DFT results

Compound	Symmetry	System	Functional	Result
LaB<sub>2</sub>C	R-3m	La-site Ta (3-fold site), substituted fraction x = 1/6	SevenNet-l3i5 (machine-learned potential)	substitution energy 1.7 eV
FeC<sub>6</sub>N<sub>6</sub>H<sub>8</sub>O<sub>2</sub>	C2/m	N-site S (next to 2 C), substituted fraction x = 1/12	MGGAC	net spin moment of the cell 9.004 μB; largest spin moment on one atom 3.894 μB
Na<sub>2</sub>LiPSe<sub>4</sub> (100) surface	I-4	slab thickness = 14.2 Å	DFT-PBEsol	electron affinity 4.0 eV
Zr<sub>3</sub>Ta<sub>5</sub>C<sub>8</sub>	Cm	neutral Zr antisite on the Ta site (site 3 of 5), simulation box of 48 atoms	DFT-r2SCAN	density of states within about 0.4 eV of the Fermi level 0.255 states/eV per atom
TiNiAl2	Cmcm	-	r²SCAN+rVV10	volume 14 Å³ per atom
Ag6NbSbSe6Te2	R3m	-	N12-SX	calculated band gap 1.5 eV
Y<sub>6</sub>Ge<sub>3</sub>Se<sub>2</sub>Te	C2/m	neutral Y vacancy defect (next to 3 Ge, 2 Se and 1 Te), 36-atom host supercell, chemical potentials taken from the elemental phases	DFT-r2SCAN	formation energy 5.0 eV
Zn3CuS4	P-43m	-	DFT-PBEsol	density 4.322 g/cm³; mean distance to the nearest neighbour 2.276 Å; lattice constant a 5.302 Å; mean distance from Zn to its 4 nearest neighbours 2.310 Å; mean distance from Cu to its 4 nearest neighbours 2.255 Å